First-principles data

With DFT (PBEsol), we obtain for NbWTi2O8 in Immm (+4.5% uniaxial strain along [100]) a density of states within about 0.4 eV of the Fermi level of 0.613 states/eV per atom, an energy relative to the unstrained cell of 17.45 meV/atom and a uniaxial stress, positive in tension of 11.47 GPa.
With r2SCAN meta-GGA, we obtain for Fe6Co6PtNi in P4mm, #99 ((100) plane strained biaxially by +1%, remaining dimensions unchanged) a density of states within about 0.4 eV of the Fermi level of 0.545 states/eV per atom, a spin polarisation near the Fermi level of -51.03 % and a largest spin moment on one atom of 3.149 μB.
Calculations on Hf3Mo2CrN6 in P3m1, #156 (under uniaxial strain of +1% in the [11-20] direction) with DFT (PBEsol) (remark: not the ground state) yield a density of states within about 0.4 eV of the Fermi level of 0.420 states/eV per atom, a spin polarisation near the Fermi level of 6.25 %, a largest spin moment on one atom of 1.690 μB, an energy relative to the unstrained cell of 1.198 meV/atom and a uniaxial stress, positive in tension of 3.664 GPa.
Calculations on Zr3NbO8 in Pmm2, #25 with DFT-LDA (remark: doubtful) yield a density of states within about 0.4 eV of the Fermi level of 0.306 states/eV per atom.
With DFT-LDA, we obtain for Zr12MnCoTe4 in P-62m, #189 (+1% isotropic strain within the (0001) plane) a density of states within about 0.4 eV of the Fermi level of 0.801 states/eV per atom, an energy relative to the unstrained cell of 2.805 meV/atom and a mean in-plane stress, positive in tension of 2.341 GPa.
With WC, we obtain for HfTi3Si4 in P21/m a density of states within about 0.4 eV of the Fermi level of 0.395 states/eV per atom.
Calculations on AlB5N3P3 in Amm2, #38 with r2SCAN meta-GGA yield a density of states within about 0.4 eV of the Fermi level of 0.279 states/eV per atom.
With PBE+D3(BJ), we obtain for TiSn3Te8 in P-3m1 a density of states within about 0.4 eV of the Fermi level of 0.619 states/eV per atom.
With DFT (PBEsol), we obtain for Ru2PtPdSi8 in R3m (at 6 GPa) (remark: doubtful: the average over energy may be far from the value at the Fermi level itself, and can even change the other way) a density of states within about 0.4 eV of the Fermi level of 0.335 states/eV per atom.
With DFT (PBEsol), we obtain for Hf3Co4Ni2Si6 in F222, #22 a density of states within about 0.4 eV of the Fermi level of 0.629 states/eV per atom.
With DFT (PBE), we obtain for Ag2AlGaSe4 in Aem2, #39 (remark: doubtful) a density of states within about 0.4 eV of the Fermi level of 0.031 states/eV per atom.
Calculations on FeNi2 in Cmmm, #65 with DFT (PBEsol) yield a density of states within about 0.4 eV of the Fermi level of 0.899 states/eV per atom, a spin polarisation near the Fermi level of -54.83 %, a largest spin moment on one atom of 2.667 μB and an energy relative to the I4/mmm order of -16.59 meV/atom.